AM05 run on NaIn2BiI6 (No. 146) finished: cell volume per atom = 42.5 A^3/atom